When gaseous PtI4⁺ (doublet, rearranged, cation of: platinum tetraiodide) is calculated with ωB97X-D3(BJ), the Hirshfeld charge on the Pt atom is 0.06 e, the least positive Hirshfeld charge on one I atom is 0.15 e, the most positive Hirshfeld charge on one I atom is 0.32 e, the Hirshfeld spin population on the Pt atom is 0.05, the lowest Hirshfeld spin population on one I atom is 0.03 and the highest Hirshfeld spin population on one I atom is 0.44.
When gaseous PtS2 (name: platinum disulfide) is calculated with ωB97X-D3(BJ), the Hirshfeld charge on the Pt atom is 0.14 e and the Hirshfeld charge on each S atom is -0.07 e.
When gaseous PtS2⁺ (quartet, rearranged, cation of: platinum disulfide) is calculated with ωB97X-D3(BJ) (remark: a ground state's spin is unsure), the Hirshfeld charge on the Pt atom is 0.58 e, the Hirshfeld charge on each S atom is 0.21 e, the Hirshfeld spin population on the Pt atom is 1.16 and the Hirshfeld spin population on each S atom is 0.92.
When gaseous PtO(OH)2⁻ (doublet, anion of: dihydroxooxoplatinum) is calculated with ωB97X-D3(BJ), the Hirshfeld charge on the Pt atom is 0.20 e, the Hirshfeld charge on the lone O on the central Pt is -0.47 e, the least positive Hirshfeld charge on one hydroxo ligand is -0.37 e, the most positive Hirshfeld charge on one hydroxo ligand is -0.36 e, the Hirshfeld spin population on the Pt atom is 0.45 and the Hirshfeld spin population on the lone O on the central Pt is 0.50.
When gaseous PtI⁻ (singlet, anion of: platinum monoiodide) is calculated with ωB97X-D3(BJ), the Hirshfeld charge on the Pt atom is -0.51 e and the Hirshfeld charge on the I atom is -0.49 e.
We ran ωB97X-D3(BJ) on gaseous PtOF⁺ (triplet, cation of: fluorooxoplatinum) and found that its Hirshfeld charge on the Pt atom is 1.09 e, its Hirshfeld charge on the O atom is 0.03 e, its Hirshfeld charge on the F atom is -0.12 e, its Hirshfeld spin population on the Pt atom is 1.13, its Hirshfeld spin population on the O atom is 0.87 and its Hirshfeld spin population on the F atom is 0.00.
When gaseous PtBr2(CO)2⁻ (doublet, anion of: dibromodicarbonylplatinum) is calculated with ωB97X-D3(BJ), the Hirshfeld charge on the Pt atom is 0.13 e, the Hirshfeld charge on each Br atom is -0.46 e, the Hirshfeld charge on each carbonyl ligand is -0.10 e, the Hirshfeld spin population on the Pt atom is 0.47, the Hirshfeld spin population on each Br atom is 0.15 and the Hirshfeld spin population on each carbonyl ligand is 0.12.